Simulation summary

We ran one-shot HSE06 on r2SCAN+rVV10 orbitals and geometries on a free-standing (010) film of 6 cation layers cut from polar orthorhombic (Pca21) HfO2 (polar axis c, with 2 HF taken up on each face per 26 Å² cell) (remark: not checked against measurements) and found that its E_surf (mean of both faces, relative to the crystal and free HF at 0 K) is -0.79 J/m2, its E_rel w.r.t. monoclinic P21/c bulk and HF(g) at 0 K is -145.1 meV per cation, its bulk energy of the parent phase with respect to monoclinic P21/c bulk is 71.9 meV per cation and its binding energy per adsorbed HF relative to the pristine film (negative for favorable binding) is -2.240 eV.

We ran CCSD(T)//PBE0-D3(BJ) on the gas-phase reaction GaCl2(OSiH3) → GaCl(OSiH3) + Cl (remark: not checked against measurements) and found that its BDE_298 is 408.8 kJ mol⁻¹.

When the reaction ZrCl4* → Zr vacancy + ZrCl4(g) at a top Zr atom (originally bonded to 6 F) on β-ZrF4(100) (1.54 nm² cell) is calculated with RPBE//r2SCAN+rVV10 (remark: not checked against measurements; a state may be metastable), the energy required for desorption of the etch product is -1.08 eV.

We ran ωB97M-V/C-PCM//B3LYP-D4 on the aqueous reaction H3PO4 + Si(OH)2(NHSiH3)2 → SiH3(NH2) + Si(OH)2(NHSiH3)(OP(O)(OH)2) (undissociated molecules at 1 mol/L in pure water, no explicit solvent) (remark: checked against only a few measurements) and found that its reaction Gibbs energy ΔrG at 25 °C is -36.4 kJ mol⁻¹.

We ran r2SCAN+rVV10 on the etch step (*Si)GeHF2 → *SiF + GeHF(g) (GeHF leaving) on Si(111) with every top Si atom bearing a single H (1.15 nm² supercell) and found that its new Si–F bond length in the product is 1.62 Å.

When the second intermediate in the aqueous cleavage of the Ge-O bond of Ge(OH)3-OGeH3 (a cluster model of GeO2) by F⁻ (3 further explicit waters, etchant at 1 mol/L, associative path; at this point: adduct) is calculated with B3LYP-D4/C-PCM, the interatomic distance r(Ge-O) for the bond to the departing group is 2.147 Å, the d(Ge–F) of the new bond is 1.857 Å and the entering group–reaction centre–leaving group bond angle is 169 °.

We ran transition-state theory on optB88-vdW//r2SCAN+rVV10 on the reaction SiMe3(OMe) → C4H11OSi* + H* (by C-H scission; SiMe3(OMe) = methoxytrimethylsilane) on clean (0001) facet of Ru (1.01 nm² slab cell, gas phase at 10 Pa) (remark: r2SCAN+rVV10 missed its lab check on sticking probabilities; assumes that the H is carried off) and found that its log10 of the net turnover frequency in s⁻¹ at 150 °C, neglecting competing reactions is 3.3, its log10 of the net turnover frequency in s⁻¹ at 250 °C, neglecting competing reactions is 2.4, its log10 of the net turnover frequency in s⁻¹ at 350 °C, neglecting competing reactions is 1.8 and its log10 of the net turnover frequency in s⁻¹ at 450 °C, neglecting competing reactions is 1.4.

When an N atom (in C12H31MoN4; bonded to C and Mo; accepting an H bond from O; one of 2 alike) of reacted Mo(NtBu)2(NMe2)2 (turned into C12H31MoN4 (with H from the slab, on O)) on amorphous SiO2 with 4.1 OH per nm² (coverage 0.34 per nm²) is calculated with r2SCAN ΔSCF on r2SCAN+rVV10 geometries (remark: not checked against measurements; one small patch, and a learned potential made the glass; the surface is metastable, as it has a lower form; other products may be lower), the core-level N 1s binding-energy shift (relative to N bonded to C and Mo in gaseous Mo(NtBu)2(NMe2)2) is 0.20 eV, the initial-state part of the N 1s shift (relative to N bonded to C and Mo in gaseous Mo(NtBu)2(NMe2)2) is 0.77 eV and the final-state (screening) part of the N 1s shift (relative to N bonded to C and Mo in gaseous Mo(NtBu)2(NMe2)2) is -0.57 eV.

When structurally rearranged OH-functionalized amorphous InGaZnO4 that has adsorbed 6.9 HCl molecules per square nanometer (1.16 nm² supercell) is calculated with r2SCAN+rVV10 (remark: a rebuilt layer, which a real surface needn't reach; from a provisional projection; one patch of a glass that a learned potential made), the average ICOHP of the H-O bonds for added H coordinated to 1 O is -8.90 eV and the mean ICOBI per H–O bond, added H with 1 O neighbors is 0.72.

When GaEt3 adsorbed on bare RuAl(110) (coverage 1.00 × 10¹⁴ cm⁻², molecular state) is calculated with r2SCAN+rVV10 (remark: this method missed its lab check; partly dissociated, with a bond stretched by over 18%; at best metastable, as a reacted form is lower in r2SCAN+rVV10), the electronic adsorption energy ΔE_ads, exothermic negative is -2.44 eV.

When the aqueous cleavage of the In-O bond of In(OH)2(H2O)-OSn(OH)3 (a cluster model of an oxide of In, Ga, Zn or Sn, such as IGZO or ITO) by HF (3 additional explicit H₂O, etchant at 1 mol L⁻¹, path starting with binding of the new group at the metal center) is calculated with PBE0-D3(BJ)/SMD//B3LYP-D4 (remark: this method missed its lab check; the metal has fewer neighbors than in many solids, so may react far more easily than its film; the metal may hold too few waters; ωB97M-V's barriers on metals are below measured ones; forms with a further bridge, which can be much lower, were left out), the overall free-energy barrier ΔG‡ (25 °C, largest climb from the reactants or any earlier minimum) is 43.1 kJ mol⁻¹ and the log₁₀(k_TST/s⁻¹) per bond (25 °C, [etchant] = 1 M) is 5.2.

When an isolated pair of neutral Ne and Cs atoms (lowest electronic state found, relative to the separate atoms) is calculated with scalar-relativistic r2SCAN (remark: not checked against measurements), the interaction potential at an internuclear distance of 2 Å is 2.796 eV, the interaction potential at an internuclear distance of 2.2 Å is 1.340 eV, the interaction potential at an internuclear distance of 2.4 Å is 0.627 eV, the interaction potential at an internuclear distance of 2.6 Å is 0.291 eV, the interaction potential at an internuclear distance of 2.8 Å is 0.137 eV and the interaction potential at an internuclear distance of 3 Å is 0.068 eV.

When the dissociative attachment process e + BClBr2 → Cl + BBr2⁻ in the gas phase is calculated with ωB97M-V//ωB97X-D3(BJ) (remark: not checked against measurements), the 0 K thermochemical threshold energy is 3.43 eV.

We ran B2GP-PLYP-D3(BJ)//ωB97X-D3(BJ) on gaseous c-C4H2F6 (name: 1,1,2,2,3,3-hexafluorocyclobutane) and found that its IP_vert is 11.97 eV.

When the elementary step HCO* + * → CH* + O* on Mo(110) is calculated with harmonic transition-state theory on RPBE//rev-vdW-DF2, the log10 of the rate constant of the forward reaction in s⁻¹ at 200 °C is 10.0, the log10 of the rate constant of the forward reaction in s⁻¹ at 300 °C is 10.6, the log10 of the rate constant of the forward reaction in s⁻¹ at 400 °C is 11.0 and the log10 of the reverse rate coefficient in s⁻¹ per surface site at 300 °C, for unit coverages of the reacting species is -5.8.

When an antiparallel bilayer of WS2 in AbA CbC stacking (site order: bottom to top, uppercase = anion) is calculated with r2SCAN+rVV10 (remark: not checked against measurements), the energy of the valence band top at the Gamma point measured from the vacuum level above is -5.560 eV, the proportion of the valence-band-edge state localised in layer 1 from the bottom is 50 %, the proportion of the valence-band-edge state localised in layer 2 from the bottom is 50 %, the vacuum-aligned CBM at K (top-side vacuum reference) is -3.990 eV, the layer 1 contribution to the CBM (layers counted from the bottom) is 50 % and the layer 2 contribution to the CBM (layers counted from the bottom) is 50 %.

We ran r2SCAN with spin–orbit coupling on K2SrIn7 (Cmcm) (r2SCAN-relaxed structure, a < b < c) and found that its (ρ₀λ)_a, constant mean free path is 35.6 ×10⁻¹⁶ Ω m², its resistivity–mean free path product for transport along b, constant-λ approximation is 47.9 ×10⁻¹⁶ Ω m², its resistivity–mean free path product for transport along c, constant-λ approximation is 59.0 ×10⁻¹⁶ Ω m² and its product of bulk resistivity and electron mean free path ρ0λ (constant λ, conductivity averaged over directions) is 45.5 ×10⁻¹⁶ Ω m².

We ran optB88-vdW//rev-vdW-DF2 on the CuAl (310) surface (C2/m) (outer planes as cut: Cu/Cu/Al/Al at depths of 0.0/0.3/0.6/0.7 Å, axes: 12.1 × 4.1 × 6.9 Å) (remark: not checked against measurements) and found that its work function φ is 4.60 eV.

We ran r2SCAN+rVV10 on the reaction OH* + AcOH → OAc* + H2O (AcOH = acetic acid) on amorphous Al2O3 with 7.2 OH per nm² (1.11 nm² cell) (remark: one patch of a glass that a learned potential made; the slab has a lower form) and found that its H–O separation at the saddle point for the bond that forms is 1.53 Å, its Al–O separation at the saddle point for the bond that forms is 2.64 Å, its dTS(O–H) of the bond cleaved in the reaction is 1.03 Å, its dTS(Al–O) of the bond cleaved in the reaction is 1.76 Å, its lower limit of the transition-state imaginary frequency is 74 cm^-1 and its zero-point correction to the activation energy measured from the separated reactants is 0.05 eV.

We ran CCSD(T)//ωB97X-D3(BJ) on the gas-phase dissociation AlMe(NEt2) → AlMe + NEt2 (remark: not checked against measurements) and found that its bond dissociation energy (BDE) at 0 K is 2.36 eV.

We ran scalar-relativistic MP2 on an isolated system of one neutral bromine atom and one neutral niobium atom (most stable electronic state found within the spin-unrestricted approach) (remark: unlike r2SCAN's) and found that its 2M_S at R = 1.3 Å is 2, its 2M_S at R = 1.4 Å is 2, its 2M_S at R = 1.5 Å is 2 and its 2M_S at R = 1.6 Å is 2.

We ran PBE0-D3(BJ)/SMD//B3LYP-D4 on the reaction of the SiGe oxide model cluster Ge(OH)2F-OSiH3 with HF and H3O⁺ in water that breaks the Ge–O bond (3 more waters included explicitly, 1 mol dm⁻³ etchant with its components already associated, proceeds associatively) (remark: this method missed its lab check) and found that its ΔGRC relative to isolated reactants (T = 25 °C) is 24.8 kJ mol⁻¹, its ΔG(INT1, adduct) at 25 °C relative to separated reactants is 19.6 kJ mol⁻¹, its Gibbs energy ΔG of the 2nd intermediate (addition complex) relative to the infinitely separated reactants at 25 °C is 3.1 kJ mol⁻¹, its TS3 free energy relative to the reactants at infinite separation (Ge-O bond-forming step with H transfer, T = 25 °C) is 40.0 kJ mol⁻¹, its Gibbs free energy change for forming the third intermediate (adduct) from the isolated reactants at 25 °C is 8.5 kJ mol⁻¹ and its Gibbs free energy change at 25 °C from the separated reactants to transition state 4 (in which 2 H transfers occur) is 21.6 kJ mol⁻¹.

We ran GGA-PBEsol on a fluorine interstitial in rock-salt zirconium(III) nitride (in the lowest-lying minimum on its diffusion path) (remark: not checked against measurements) and found that its one third of the trace of the isotropic elastic dipole tensor, Tr(P)/3 (positive if the defect expands the lattice) is 18.1 eV.

We ran r2SCAN+rVV10//rev-vdW-DF2 on Ta(N(CH3)2)5/Al3Ta(110) (Al-terminated) (remark: the same calculation in rev-vdW-DF2 missed its lab check on binding energies) and found that its harmonic free energy of adsorption at 10 Pa and 200 °C is 0.57 eV, its harmonic free energy of adsorption at 10 Pa and 300 °C is 0.86 eV and its harmonic free energy of adsorption at 10 Pa and 400 °C is 1.15 eV.